Task: estimate the PBEsol result for rhombohedral In₅PAs₄ (space group R-3m, no. 166).
Answer: enthalpy of formation -0.05 eV atom⁻¹

Task: estimate the HSE06 result for hexagonal MoNi₇ (space group P-6m2, no. 187).
Answer: enthalpy of formation 0.23 eV atom⁻¹